MoTcBr7 (P1, no. 1) | r²SCAN+rVV10 | ΔE_f -0.63 eV per atom
VCu2Bi (P4/mmm, no. 123) | r²SCAN+rVV10 | ΔE_f 0.06 eV per atom